Computed values

Compound	Space group	System	Functional	Remark	Result	experimental value
Rb₂PbThSe₄	No. 10	-	r2SCAN+rVV10	-	rms vibrational amplitude of Rb in the a direction at 298 K 0.146 Å; rms vibrational amplitude of Rb in the b direction at 298 K 0.140 Å; 298 K rms displacement ⟨u_c²⟩^(1/2) of rubidium atoms 0.130 Å; rms vibrational amplitude of Pb in the a direction at 298 K 0.119 Å; rms vibrational amplitude of Pb in the b direction at 298 K 0.122 Å; 298 K rms displacement ⟨u_c²⟩^(1/2) of lead atoms 0.122 Å	-
Sr₂CuRuO₆	No. 8	-	r2SCAN	without LO-TO splitting	top zone-centre optical mode 667 cm-1	-
BiCr₃(BO₃)₄	No. 155	-	r2SCAN+U	-	rms atomic displacement of bismuth per Cartesian direction at 0 K 0.031 Å; rms atomic displacement of chromium per Cartesian direction at 0 K 0.035 Å; rms atomic displacement of boron per Cartesian direction at 0 K 0.050 Å; rms atomic displacement of oxygen per Cartesian direction at 0 K 0.055 Å	-
Ti₂GeSi	No. 11	-	r2SCAN	-	resistivity ρ at 300 K 27.0 μΩ·cm	-
ZnGaAlO₄	No. 74	-	r2SCAN	without LO-TO splitting	top zone-centre optical mode 741 cm-1	-
InTi4N3	P63/mmc	-	r2SCAN	-	resistivity ρ at 300 K 67.0 μΩ·cm	-
OsSbSe	P21/c	electrons	HSE06 + SOC	-	S (600 K, doping 1e+18 cm⁻³) -787 μV K⁻¹; S (600 K, doping 1e+19 cm⁻³) -589 μV K⁻¹; S (600 K, doping 1e+20 cm⁻³) -392 μV K⁻¹; S (600 K, doping 1e+21 cm⁻³) -199 μV K⁻¹	-
LiSrSb	No. 62	-	r2SCAN+rVV10 and r2SCAN	-	average ħω_LO 22 meV	-
Eu₂BN₂Br	No. 166	-	r2SCAN	-	rms atomic displacement of europium per Cartesian direction at 0 K 0.039 Å; rms atomic displacement of boron per Cartesian direction at 0 K 0.062 Å; rms atomic displacement of nitrogen per Cartesian direction at 0 K 0.063 Å; rms atomic displacement of bromine per Cartesian direction at 0 K 0.049 Å	-
Zn₂SiSe₄	No. 121	negative charge carriers (e⁻)	HSE06 + SOC	-	maximum power factor divided by relaxation time at 300 K with a Seebeck coefficient magnitude of at least 100 μV/K 2.0 ×10¹⁰ W/(m K² s); maximum power factor divided by relaxation time at 600 K with a Seebeck coefficient magnitude of at least 100 μV/K 5.7 ×10¹⁰ W/(m K² s)	-
SrCu2GeSe4	Ama2	-	r2SCAN	signs depend on the cell's orientation	ionic part of the EO coefficient r33 0.14 pm/V; ionic part of the EO coefficient r51 0.40 pm/V; ionic part of the EO coefficient r13 -0.25 pm/V; ionic part of the EO coefficient r42 0.63 pm/V; ionic part of the EO coefficient r23 0.95 pm/V	-
Zr2Ni2AlSb	I-42d	-	r2SCAN	-	frequency ω of the strongest infrared-active mode 236 cm-1; IIR of the strongest band 665 km/mol; total IR intensity 2029 km/mol; maximum polar LO phonon wavenumber 312 cm-1	-
α-rhombohedral B	-	-	r2SCAN	-	phonon frequency ω of the mode with the highest Raman intensity 808 cm-1; percentage share of the strongest Raman line in the spectrum's area 47; scattering efficiency of the strongest Raman-active phonon 3000 ×10⁻⁹ per cm per sr; Raman efficiency (total) 6400 ×10⁻⁹ per cm per sr; ⟨ε∞⟩ 9.02	B (beta-rhombohedral, R-3m): electronic permittivity = 8.4 (polycrystal, short-wavelength side of the 21 um absorption band)
Na₂Li₂B₂O₅	No. 63	-	r2SCAN	-	maximum polar LO phonon wavenumber 1508 cm-1	-
LaSi3N5	P212121	-	r2SCAN	-	highest linear electro-optical (Pockels) coefficient 0.61 pm/V; largest product of the cubed refractive index and the Pockels coefficient 6.80 pm/V; maximum electro-optic figure of merit n³r/ε (ε along the field) 0.47 pm/V	-
BaCaAg₂As₂	No. 164	-	HSE06	-	ε_inf 12.0; real part of the refractive index 3.47; birefringence Δn 0.515; optical reflectivity at photon energies below Eg 0.305; electronic polarizability αe 27.5 Å³ per formula unit	-
ScCuGe	No. 189	-	r2SCAN	-	rms atomic displacement of scandium per Cartesian direction at 0 K 0.044 Å; rms atomic displacement of copper per Cartesian direction at 0 K 0.045 Å; rms atomic displacement of germanium per Cartesian direction at 0 K 0.039 Å	-
Sr₂Cu₃O₅	No. 71	-	r2SCAN	-	total magnetic moment per atom 0.00 μ_B/atom	-
KBiSe2	R-3m	at 300 K	r2SCAN+rVV10	-	a-axis κph within one 100 nm crystallite 1.8 W m-1 K-1; intragrain lattice thermal conductivity along b for a grain size of 100 nm 1.8 W m-1 K-1; intragrain lattice thermal conductivity along c for a grain size of 100 nm 1.2 W m-1 K-1	-
Sc₃GaO₆	No. 148	-	r2SCAN	-	percentage lattice strain Δa/a at 1% volume dilatation 0.31; Δc/c (%) per 1% ΔV/V 0.38	-
GeSe2	Ibam	electrons	HSE06 + SOC	-	S (900 K, doping 1e+18 cm⁻³) -542 μV K⁻¹; S (900 K, doping 1e+19 cm⁻³) -346 μV K⁻¹; S (900 K, doping 1e+20 cm⁻³) -166 μV K⁻¹	-
orthorhombic Bi₂SiO₅	No. 36	-	r2SCAN	-	rms vibrational amplitude of O in the a direction at 298 K 0.102 Å; rms vibrational amplitude of O in the b direction at 298 K 0.102 Å; 298 K rms displacement ⟨u_c²⟩^(1/2) of oxygen atoms 0.096 Å	-
Ga₂GeO₅	No. 58	-	r2SCAN	-	maximum polar LO phonon wavenumber 864 cm-1	-
alpha-Mg₃Bi₂	-	-	r2SCAN + SOC	The undoped crystal's own electrons and holes change the coefficient by 10 μV/K or more up to 10²⁰ per cm³ at 300 K, up to 10²⁰ at 600 K and up to 10²⁰ at 900 K, and the second set's often at heavier doping and lower temperature too. Those values, of which some even have their sign reversed, hang on the overlap, and on giving electrons and holes the same relaxation time. r2SCAN can close a real gap. HSE06 gives these bands no gap	thermoelectric power of the undoped crystal at 300 K -49 μV K⁻¹; thermoelectric power of the undoped crystal at 600 K -76 μV K⁻¹; thermoelectric power of the undoped crystal at 900 K -91 μV K⁻¹	-
Ho₂MgSe₄	No. 227	-	HSE06	-	ε_inf 5.52; real part of the refractive index 2.35; birefringence Δn 0.000; optical reflectivity at photon energies below Eg 0.162; electronic polarizability αe 27.5 Å³ per formula unit	-
ZnMnIn₄S₈	No. 8	-	r2SCAN+rVV10 and PBEsol+U	-	maximum e33 over all directions 0.44 C m⁻²; max. longitudinal piezo coefficient d 7.9 pC/N; largest shear component of the piezoelectric strain tensor 7.5 pC/N; abs(dh) 7.0 pC/N; maximum longitudinal piezoelectric voltage coefficient 95.4 mV m/N; largest squared thickness coupling factor 4.1 %	-
Zn₂SnGeN₄	No. 31	at a temperature of 300 K	r2SCAN	-	cubic-to-harmonic force ratio in percent at classical thermal displacements 15; percent 4-phonon contribution to τ⁻¹ of heat-carrying phonons 4; Wigner coherence term as a percentage of total κL 0.00	-
CuGa₂AsSe₂	No. 119	-	r2SCAN	-	slope of ω(P) for the highest-energy phonon 4.3 cm-1/GPa; Grüneisen constant of the highest-frequency vibration 1.12; lowest mode gamma of vibrations at 50 cm-1 or higher -0.6; bulk modulus B 70 GPa	-
Rh₆SnSb	No. 225	-	r2SCAN	-	intraband plasma frequency Ωp 3.8 eV; r.m.s. band velocity at the Fermi level 0.32 ×10⁶ m/s; Allen–Dynes logarithmically averaged phonon energy 16 meV; λ-weighted rms phonon frequency √⟨ω²⟩ 17 meV; product λ⟨ω²⟩ of electron-phonon coupling strength and mean-square phonon energy 140 meV²; phonon energy at 50% of the integrated e-ph coupling strength λ 16 meV	-
NaLuSiO4	Pnma	-	r2SCAN	-	rms vibrational amplitude of Na in the a direction at 298 K 0.110 Å; rms vibrational amplitude of Na in the b direction at 298 K 0.102 Å; 298 K rms displacement ⟨u_c²⟩^(1/2) of sodium atoms 0.096 Å; rms vibrational amplitude of Lu in the a direction at 298 K 0.061 Å; rms vibrational amplitude of Lu in the b direction at 298 K 0.065 Å; 298 K rms displacement ⟨u_c²⟩^(1/2) of lutetium atoms 0.066 Å	-
Ga₃AlO₆	No. 148	negative charge carriers (e⁻)	r2SCAN + SOC	-	S (600 K, doping 1e+18 cm⁻³) -427 μV K⁻¹; S (600 K, doping 1e+19 cm⁻³) -235 μV K⁻¹; S (600 K, doping 1e+20 cm⁻³) -82 μV K⁻¹	-
Ba₂MgAsP	No. 36	-	r2SCAN+rVV10	without LO-TO splitting	top zone-centre optical mode 282 cm-1	-